Computed values

Ti2N [No. 136], V_Ti migration, self-diffusion by optB86b-vdW on r2SCAN geometries (remark: not checked against measurements; activation energies built on it missed their lab check) -> migration barrier (in all three dimensions) 2.28 eV
N substituting for C in a Ti3AlC(001)/monoclinic HfO2(001)/Ti3AlC(001) stack, 2.1 Å inside the electrode from interface 1, at a site bonded to 6 Ti, 7.5×10¹³ per cm² by LAK (remark: one site in one model; only its sign was checked against measurements) -> shift of the electron barrier (positive if the effective work function rises) 0.03 eV
SiH3SiHSiH3 adsorbed on Si-terminated tetragonal MoSi2(112) precovered with 19.4 Mo per nm², 1.24 nm² cell by r2SCAN+rVV10//rev-vdW-DF2 (remark: the same calculation in rev-vdW-DF2 missed its lab check on clean surfaces; the surface itself rearranges; a bond is so stretched that an adsorbate may be little more than its pieces; the layer rearranges into a lower form than its reference; an adsorbed state may be short-lived) -> formation energy (against SiH4(g) and H2(g)) -5.65 eV, change in adsorption energy from the clean surface (positive if weaker) -4.56 eV
gas-phase dissociation TeMe(vinyl)⁻ (in loosely held pieces) → TeMe⁻ + C2H3 by ωB97M-V//ωB97X-D3(BJ) (remark: not checked against measurements; the ion is at best metastable) -> dissociation energy at 0 K 0.77 eV
Sc adatom on Al-terminated L12 Al3Sc(210), ideal cut, lowest-energy termination by PBEsol + transition-state theory with r2SCAN vibrations (remark: the same calculation in r2SCAN missed its lab check on pure metals' adatoms; a lower path may exist; uses lower magnetic states in which it wasn't relaxed; this ideal face wouldn't be stable in equilibrium) -> log10 of the defect's own diffusion coefficient in cm²/s at 300 °C (across [001]) -19.8
Si, nickel at a substitutional site, charge -2, spin 1, about C3v symmetry, nucleus: Ni with 4 Si at 2.25 to 2.26 Å, part of the defect and with the most spin by PBEsol on HSE06 geometries (remark: transition-metal guests' couplings missed their lab check; the orbital term is left out, and may be large) -> axial ⁶¹Ni hyperfine coupling b (A∥ = a + 2b) 7.18 MHz
anatase TiO2:Ge (4 Ge_Ti per 8 f.u.), one quasi-random cell, stress-free, space group P2221, the ideal anatase cell's axes a ≤ b, single domain at 0 K and fixed strain by DFT (PBEsol) (remark: the same calculation in r2SCAN+rVV10 missed its lab check) -> mean static permittivity 20.9, static permittivity along a 24.0, static permittivity along b 24.0, static permittivity along c 14.7
gas-phase reaction MoOCl4 + SiF(OH)(OSiH3)2 → MoO(OSiF(OSiH3)2)Cl3 + HCl, second reactant: a molecular model of a silanol beside a fluoride; surface modeled: silica by ωB97M-V//ωB97X-D3(BJ) (remark: not checked against measurements) -> activation enthalpy at 298 K (from separated reactants, singlet path) 6.6 kJ/mol
SiO2 with an amorphous structure, reaction Si-O + H2O → Si-OH + H-O of one molecule with one Si-O bond, at one 1.63 Å bond picked as typical, with the attacked Si bonded to 4 O, and the leaving O to 2 Si at an angle of 126° to the bond by rev-vdW-DF2 on r2SCAN+rVV10 geometries (remark: the same calculation in r2SCAN+rVV10 missed its lab check on reaction energies; a learned potential made the glass) -> reaction energy (from the free gas and the empty glass, negative if favourable) 0.51 eV
rutile TiO2 with 1 Mg for Ti and 1 O vacancy in 8 formula units, lowest arrangement found, (001) film at +2% biaxial strain, space group P1, the ideal rutile cell's axes a ≤ b, single domain at 0 K and fixed strain by DFT (PBEsol) (remark: the same calculation in r2SCAN+rVV10 missed its lab check; functionals disagree on whether it's polar; the cell is polar, so this may be a frozen ferroelectric's response; undoped rutile TiO2 comes out much too soft) -> lowest principal static permittivity 65.2, middle principal static permittivity 118, highest principal static permittivity 166
baddeleyite-type HfO2, silicon–nitrogen defect pair (Si_Hf–N_O), charge -1, on the O site with 4 Hf at 2.14 to 2.25 Å by r2SCAN meta-GGA -> Bader charge of O (one atom 3.9 Å from the defect's centre) -1.30 e, Bader charge of Hf (one atom 3.9 Å from the defect's centre) 2.65 e, Bader charge of Hf (one atom 4.1 Å from the defect's centre) 2.64 e, Bader charge of Hf (one atom 4.2 Å from the defect's centre) 2.64 e, Bader charge of O (one atom 4.7 Å from the defect's centre) -1.29 e, Bader charge of O (one atom 5.0 Å from the defect's centre) -1.35 e
bare C54-TiSi2(001) slab, reaction HfCpCl3 → HfCl3* + C5H5* (HfCpCl3 = trichloro(cyclopentadienyl)hafnium), 1.57 nm² cell by r2SCAN+rVV10 (remark: this method missed its lab check on barriers; a higher saddle may lie on the way; other bonds change too; the slab has a lower form) -> transition-state energy (relative to the separated reactants) -2.46 eV
ZrO2 with an amorphous structure, reaction Zr-O + NH3 → Zr-NH2 + H-O of one molecule with one Zr-O bond, at one 2.02 Å bond picked for a low transition state, with the attacked Zr bonded to 6 O, and the leaving O to 3 Zr at angles of 130° and 132° to the bond, with the molecule beside it, before it reacts by r2SCAN+rVV10 (remark: a learned potential made the glass; other bonds change too) -> Bader charge of the attacked Zr 2.62 e, Bader charge of the leaving O -1.34 e, Bader charge of the molecule's N -1.38 e, Bader charge of the transferred H 0.42 e
gaseous Ta(O)H, name: hydridooxotantalum by CCSD(T)//ωB97X-D3(BJ) (remark: not checked against measurements; a ground state's spin is unsure) -> vertical ionization energy 7.70 eV, adiabatic ionization energy 7.64 eV
TaCl5 on the bare rhodium (111) surface, coverage 1.01 per nm², intact by r2SCAN+rVV10 -> deformation energy of the surface 0.40 eV, deformation energy of the adsorbate 2.68 eV, interaction energy of the deformed adsorbate and surface -6.65 eV, nonlocal dispersion term of the adsorption energy -0.97 eV, zero-point energy change on adsorption 0.01 eV, highest harmonic wavenumber of the adsorbate 341 cm-1
tetragonal (P42/nmc) ZrO2 with Si on 12.5% of the cation sites, with the dopants filling adjacent cation planes in turn, normal to the polar phase's b axis, stress-free, Zr28Si4O64 cell by r2SCAN meta-GGA (remark: not checked against measurements) -> mean optical permittivity 4.91